Computed values

4H-silicon carbide (#186), Be–Ti defect pair (Be_Si–Ti_Si), Si_h–Si_k site pair, M(q = -1) = 1 μ_B, M(q = -2) = 0 μ_B / HISS + one-dimensional multiphonon theory with HSE06 coupling (remark: the carrier changes its orbital on the way; from an extrapolated curve; other routes probably dominate; near or past the s-wave limit, so it only shows fast capture; such values missed their lab check badly, and real capture can be far faster) / direct multiphonon hole capture cross-section at 300 K, charge state -2 7.4e-14 cm²